First-principles data

AlN(0001) slab with three F adatoms per four first-layer Al atoms, In atom (in C2H6In; bonded to 2 C, and to 2 F of the surface) of reacted InMe3 (split into C2H6In (on Al and F) and CH3 (on Al)), adsorbate coverage of 1.00 per nm² / r2SCAN+rVV10 (remark: the slab has an unscreened polarization field; other products may be lower) / shortest bond length In-C: 2.10 Å / longest bond length In-C: 2.15 Å / bond length In-F (to the surface): 2.22 Å / height above the adsorbate-free surface's top heavy atom: 1.5 Å